crystal  symmetry  theory  remark  result
TiHf2NbC4  Pmm2  DFT-r2SCAN  -  density of states within about 0.2 eV of the Fermi level 0.218 states/eV per atom
Au2Ag8InSb  C2/m  MACE-MPA-0 (machine-learned potential)  -  bulk modulus 79 GPa
Si3Ge3N8  R-3m  DFT-r2SCAN  -  lattice constant a 5.624 Å; lattice constant c 13.85 Å; density 5.438 g/cm³; mean distance to the nearest neighbour 1.881 Å; mean distance from Si to its 6 nearest neighbours 1.896 Å
PbGe5  P3m1  DFT-PBEsol  metallic, and in good metals electrons carry most of the heat; the lattice part leaves out scattering by electrons, so may be too high  lowest optical phonon at the zone centre (negative if imaginary) 33.17 cm⁻¹; mean lattice thermal conductivity at 300 K 7.557 W/(m K); lattice thermal conductivity across the c axis at 300 K 8.768 W/(m K); mean lattice thermal conductivity at 300 K with a single isotope of each element 7.897 W/(m K)